First-principles data

r²SCAN+rVV10 on rev-vdW-DF2 geometries run on unfunctionalized RuAl(110), ordered monolayer of the phosphonic acid C4H11O3P (R-PO(OH)2 → RPO3H* + ½ H2, R = butyl), 3.19 molecules per nm², 2 per cell (remark: not checked against measurements; r2SCAN+rVV10's magnetism here may be an artefact) finished: reaction energy per molecule (from the uncoated surface and the gas, negative if favourable) = -2.36 eV, work function of the uncoated surface = 4.82 eV